Formula; Case; Functional; Remark; Distance from Zn to its nearest bonded O neighbour [Å]; max. Zn-O bond distance [Å]; r(Zn_surf–S_ads) [Å]
bare a-InGaZnO4; "surface Zn atom (bonded to 3 O, and to S of the adsorbate; 1.5 Å below the adsorbate-free surface's top heavy atom; one of 2 alike) beside reacted EtSH (split into C2H5S (on Zn) and H (on O)), areal coverage of 0.86 per square nanometer"; r2SCAN+rVV10; "one small patch, and a learned potential made the glass; other products may be lower"; 1.91; 2.06; 2.31